Task: estimate the PBEsol result for Ca2Mn3O8 (C2/m) (remark: not the ground state).
Answer: energy of formation -2.3 eV per atom